DFT results

amorphous In-Ga-Zn oxide (In:Ga:Zn = 3:2:1), O atom (neighbours Ga at 1.87 Å (which has 4 O), Ga at 1.93 Å (4 O), In at 2.13 Å (6 O); 1.46 Å from the defect) at an O vacancy (charge +2; the missing O was bonded to 1 In and 2 Ga; nearest metals Ga at 1.7 Å, In at 2.4 Å, Ga at 2.9 Å, Ga at 3.0 Å and In at 3.4 Å), 1 eV broadening, energy scale calibrated to ZnO's measured peak by r2SCAN with a full core hole (remark: not checked against measurements; a learned potential made the glass; includes a lasting rearrangement of the glass) => O K-edge absorption cross section at the 1st of 2 peaks 1.41 Mb, peak absorption cross section at the oxygen K edge (2nd peak out of 2) 0.84 Mb
hafnon (hafnium orthosilicate), complex formed by La at the Hf position and La at the Hf position, charge 0, spin 1, about C1 symmetry, nucleus: O with 1 Si at 1.65 Å and 1 Hf at 2.09 Å, with the most spin by HSE06 hybrid DFT (remark: the defect's images may have set the spin's place) => oxygen-17 hyperfine interaction tensor eigenvalue closest to zero 18.5 MHz, intermediate-magnitude principal value of the ¹⁷O hyperfine tensor 19.0 MHz, principal component of A(¹⁷O) with the largest absolute value -120 MHz, core correction A1c to the ¹⁷O Fermi-contact hyperfine coupling 39.1 MHz
amorphous In-Zn-O with In:Zn = 1:5, O atom (neighbours Zn at 1.98 Å (which has 4 O), Zn at 2.01 Å (4 O), Zn at 2.02 Å (4 O), Zn at 2.14 Å (4 O), Zn at 2.24 Å (4 O); 2.37 Å from the defect) at an O vacancy (charge +2; the missing O was bonded to 4 Zn; nearest metals Zn at 1.7 Å, Zn at 2.4 Å, Zn at 2.7 Å, Zn at 2.9 Å and In at 3.1 Å) by r2SCAN with a full core hole (remark: such values missed their lab check; a learned potential made the glass; includes a lasting rearrangement of the glass) => O K-edge NEXAFS onset shift referenced to the same atom without the defect -0.18 eV, O K-edge absorption centroid shift relative to the same atom without the defect -0.78 eV
Ni substituting for Cu at the (211) twin boundary in θ-CuAl2, 1.36 solute atoms per nm² by r2SCAN + Landauer transport (remark: this method missed its lab check on pure metals' clean boundaries; may include another fault beside the boundary; may not be converged) => segregation-induced change in GB specific resistance 0.010 fΩ m², specific resistance (resistance × area) 0.923 fΩ m², mean reflection coefficient for electrons 46.8 %, G/A (Landauer) 0.5065 ×10¹⁵ S/m²
SiO2 on 4H-SiC(0001) and (000-1), Si atom (bonded to 3 C at 1.87 to 1.98 Å; 1.9 Å from the defect's centre; 3.1 Å into the 4H-SiC from the interface at the Si face (0001) of 4H-SiC) at a C vacancy (charge 0; 1.3 Å into the 4H-SiC from the interface at the Si face (0001) of 4H-SiC) in a stack by PBEsol ΔSCF on HSE06 geometries (remark: atoms' shifts narrowly missed their lab check; one small model of the interface; atoms move off their sites; the frozen core made Si's shifts 12% too large in test molecules) => Si 2p core-level shift relative to the mean binding energy inside defect-free 4H-SiC -0.47 eV, silicon 2p chemical shift excluding final-state screening, referred to the average photoemission line inside the defect-free SiC (4H polytype) -0.13 eV, screening contribution to the Si 2p binding-energy shift, referenced to the average peak position inside the 4H-SiC without the defect -0.34 eV
bare monoclinic ZrO2(001), etch step CH3F(g) → CH3 (on 1 O) + F (on 2 Zr) (CH3F breaking its C-F bond), 1.07 nm² cell by r2SCAN+rVV10 (remark: not checked against measurements; the surface is metastable, as it has a lower form) => adsorption energy of the pre-reaction complex (negative if exothermic) -0.90 eV, ΔE_rxn from isolated reactants to product -2.72 eV
Ag (Fm-3m), Os on Ag's site at the intrinsic stacking fault on (111) by PBEsol on r2SCAN geometries (remark: not checked against measurements; this method finds another magnetic state) => segregation energy at the site closest to the fault plane (negative = bound) 0.081 eV, ΔE_seg (most favorable site near the fault, negative = segregation favored) -0.001 eV
SiMe2Cl2 adsorbed on bare monoclinic HfO2(-111), associative (non-dissociative) adsorption at 0.76 nm⁻² by ωB97M-V//r2SCAN+rVV10 (remark: not checked against measurements; at best metastable, as a reacted form is lower in r2SCAN+rVV10) => adsorption energy (negative if bound) -0.97 eV
hafnium disilicide (Cmcm), self-supporting film (orientation (010), thickness 3.89 nm), 26-atomic-layer slab, Si-terminated on both sides, unrelaxed spacing of 2.10 Å to the subsurface Hf layer by PBEsol on rescaled r2SCAN geometries => density of states at the Fermi level 0.267 states/(eV atom)
(101) face of α-cristobalite SiO2, hydroxylated with 4.9 single silanols per nm², then loaded with 2.5 HCl per nm², one impact of a neutral 25 eV Ar atom, incident along the normal, on a line that passes 1.64 Å from O 0.3 Å below the top and 1.97 Å from H at the top, slab at 0 K, at the moment of the greatest force on the projectile by RPBE on r2SCAN geometries (remark: not checked against measurements; one trajectory, not a mean) => P.E. w.r.t. the resting slab and a non-interacting projectile 14.22 eV
gaseous Zr(NMe2)3(SMe)⁻, doublet, anion of: tris(dimethylamido)(methanethiolato)zirconium by ωB97X-D3(BJ) => ZPVE 7.622 eV
H-Ge(110) surface with each top Ge atom singly terminated, etch step (*Ge)(*GeH)2GeF + F2(g) → (*GeH)2GeF2 + *GeF (F2 breaking the Ge-Ge back bond), 1.36 nm² surface cell by r2SCAN+rVV10 (remark: its k-points omit Γ, so the gap may be too wide) => computed initial thin-slab band gap including surface states 2.13 eV, computed band gap Eg of the thin slab after reaction (surface states included, any gas-phase product removed) 2.10 eV
amorphous In-Ga-O with In:Ga = 3:1, O atom (bonded to 3 In and 1 Ga; 3.99 Å from the defect) at an O vacancy (charge +2; the missing O was bonded to 3 In and 1 Ga; nearest metals In at 2.0 Å, In at 2.0 Å, Ga at 2.2 Å, In at 2.6 Å and Ga at 3.7 Å) by LAK on r2SCAN geometries (remark: such values missed their lab check; a learned potential made the glass) => oxygen-17 quadrupolar coupling C_Q -2.35 MHz
rhombohedral bismuth triselenide, B at the Se position, Wyckoff site 3a, coordination number 6 with Bi ligands, mean distance 3.07 Å, optimal growth conditions for this dopant, elemental-referenced chemical potentials -0.02 eV (B) and -0.73 eV (Se) by r2SCAN+rVV10 with HSE06 band edges (remark: an unsure finite-size correction; not checked against measurements) => ΔEf(q = +5) with the Fermi energy at the VBM 0.48 eV, formation energy (EF = Eg/2) 2.50 eV
a single Ni adatom on Al(111) under 3% of biaxial compression by DFT (PBEsol) (remark: not checked against measurements) => adatom migration barrier for hopping in the most favorable direction 0.084 eV, exchange diffusion barrier with a surface atom 0.473 eV
beta-Ga2O3 (C2/m), Hf on Ga's site next to a vacancy of O, on the Ga site with 6 O neighbours at a mean 2.00 Å and the O site with 3 Ga neighbours at a mean 1.87 Å, net spin 1 μB at charge +2 and 0 μB at charge +1, in a metastable form at charge +2 by r2SCAN + one-dimensional multiphonon theory with HSE06 coupling (remark: one charge is never the lowest (negative U); the pair isn't bound at some charges; the host also self-traps holes; from an extrapolated curve; the repulsion is overstated; such values missed their lab check badly, and real capture can be far faster) => direct NMP hole capture cross section, 300 K, charge state +1 5e-21 cm²
amorphous In-Ga-O with In:Ga = 1:2, Ga atom (bonded to 4 O; 3.92 Å from the defect) at an O vacancy (charge +2; the missing O was bonded to 1 In and 2 Ga; nearest metals Ga at 2.0 Å, Ga at 2.1 Å, In at 2.2 Å, Ga at 3.3 Å and Ga at 3.5 Å) by r2SCAN meta-GGA (remark: not checked against measurements; a learned potential made the glass; without the cell's charged background, about 0.2 eV higher per unit of positive charge; with the core hole its sign may differ) => initial-state Ga 1s core-level shift (CLS) from the mean Ga binding energy in the defect-free film 0.23 eV, defect-induced initial-state shift in the Ga 1s binding energy of the same atom 0.16 eV
polar orthorhombic (Pca21) Hf0.5Zr0.5O2 with Er on 6.25% of the cation sites and compensating vacancies on 1.56% of the O sites, clamped to the polar phase's (001) plane at -2% biaxial strain, in its own lowest orientation, one quasi-random Hf15Zr15Er2O63 cell by DFT-LDA (remark: not checked against measurements) => minimum pseudocubic lattice parameter 4.911 Å, length of the middle pseudocubic axis 5.102 Å, longest pseudocubic lattice parameter 5.230 Å
O vacancy near the interface of a-Al2O3 on ML WSe2, a-Al2O3 side, 4.3 Å from interface 2, site with 3 Al nearest neighbors by TASK (remark: one site in one model; one charge is only metastable; includes a wider rearrangement of the stack; the defect moves or rebonds away from this site; not converged with the cell's size; a lower structure may be missing; the same calculation in HSE06 missed its lab check) => CTL (+2/+1) referenced to the VBM of single-layer WSe2 3.03 eV, CTL (+2/0) referenced to the VBM of single-layer WSe2 2.23 eV
S/S-interfaced GaSe-type Ga2SSe bilayer, atomic planes Se-Ga-Ga-S-S-Ga-Ga-Se from the bottom, sliding AbbA BccB to AbbA CaaC, stacking order: bottom → top, anions: uppercase by DFT-LDA (remark: not checked against measurements) => lattice constant (fixed at the monolayer value) 3.620 Å, change in the vacuum-to-vacuum electric potential difference, top minus bottom 30.6 mV, switchable vertical polarization in 2D (half the absolute difference in areal dipole density between the two states) 0.135 pC/m, sliding energy barrier 15.75 meV per unit cell, interlayer sliding barrier per unit area 1.388 meV Å⁻², interlayer shear strength 341 MPa
vacant N site near the interface of Si3N4 on both polar faces of GaN, 0.8 Å deep in GaN from interface 2, the N-polar (000-1) face of GaN in contact with Si3N4, coordinated by 3 Ga and 1 Si by HSE06 hybrid DFT (remark: one site in one model; not converged with the cell's size; this method missed its lab check) => +1/-1 CTL relative to the GaN VBM 2.33 eV, EC − Et (+1/-1, GaN) 0.88 eV, ε(+1/-1) − E_VBM, a-Si3N4 2.05 eV, separation between the amorphous Si3N4 conduction-band edge and the +1/-1 trap level, EC − Et 2.39 eV, -1/-2 CTL relative to the GaN VBM 3.14 eV, EC − Et (-1/-2, GaN) 0.07 eV
IGZO (P2/m), complex formed by Ga on the Zn site and Li at the Zn position, Ga and Zn ordered in rows, charge +1, spin 1/2, about C1 symmetry, nucleus: Ga with 5 O at 1.87 to 2.12 Å, 1.92 Å from the atom with the most spin by PBEsol on HSE06 geometries (remark: the isotropic part lacks core polarization) => isotropic hyperfine parameter a(⁶⁹Ga) -67.7 MHz, anisotropic part (A∥ − a_iso)/2 of the ⁶⁹Ga hyperfine interaction -0.95 MHz
(001) surface of SnF4, reaction Sn(acnac)2* + F* + Hacnac(g) → Sn(acnac)3* + HF(g) (acnac = 4-iminopent-2-en-2-olate) at a top Sn atom (originally bonded to 6 F), 1.65 nm² surface cell by r2SCAN+rVV10 (remark: not checked against measurements; a state may be metastable) => ligand-uptake reaction energy 0.14 eV
AlInP2 (P-4m2), Rh at the In position by DD-RSH-CAM (remark: less sure for a partly filled d or f shell; a charge may not be stable) => (2+/+) defect level above the top of the valence band 0.05 eV, (2+/+) defect level below the bottom of the conduction band 2.33 eV